Calculations on CoYC (P4$_2$/mmc, tetragonal) with r2SCAN yield a net moment of 0.0 μB/atom.

Calculations on Mg5In2Ga (I4/mcm) with LDA yield a net moment of 0.0 μB/atom.